Computed values

- AlBr/Mo(111) adsorption system: RPBE//rev-vdW-DF2 (remark: the same calculation in rev-vdW-DF2 missed its lab check on binding energies; some starts fell apart, so it may be short-lived) Gibbs free energy change on adsorption (harmonic) at 200 °C and 10 Pa -1.92 eV, Gibbs free energy change on adsorption (harmonic) at 300 °C and 10 Pa -1.68 eV, Gibbs free energy change on adsorption (harmonic) at 400 °C and 10 Pa -1.44 eV
- Ru(dmpd)2 adsorbed on Ru(10-11), dmpd: 2,4-dimethylpentadienyl: r2SCAN+rVV10//rev-vdW-DF2 (remark: the same calculation in rev-vdW-DF2 missed its lab check on binding energies) Gibbs free energy change on adsorption (harmonic) at 200 °C and 10 Pa -0.48 eV, Gibbs free energy change on adsorption (harmonic) at 300 °C and 10 Pa -0.20 eV, Gibbs free energy change on adsorption (harmonic) at 400 °C and 10 Pa 0.07 eV